First-principles data

Crystal, System, Method, Remark, Result
a free-standing (001) film of 6 cation layers cut from tetragonal (P42/nmc) Hf0.5Zr0.5O2, "indexed on a 3.6 × 3.6 × 5.2 Å cell, Hf and Zr in alternate planes, 2×1 cell, bare", HSE06 on r²SCAN+rVV10 geometries, not checked against measurements, energy of the crystal that it was cut from relative to the bulk monoclinic (P21/c) phase 124.3 meV per cation
"freestanding ZrO2 membrane with (101) faces and 8 cation layers, derived from the polar oIII polymorph (Pca2_1)", "polar axis along c, 5 H2O adsorbed on each surface per 37 Å² cell", LDA on r²SCAN+rVV10 geometries, not checked against measurements, energy of the crystal that it was cut from relative to the bulk monoclinic (P21/c) phase 40.1 meV per cation
a free-standing (111) film of 3 cation layers cut from polar orthorhombic (Pca21) HfO2, "polar axis c, in-plane lattice relaxed, with areas as cut, bare", r²SCAN+rVV10, not checked against measurements, energy of the crystal that it was cut from relative to the bulk monoclinic (P21/c) phase 44.8 meV per cation; vacuum level at the polarization's positive face minus that at its negative face -1.39 eV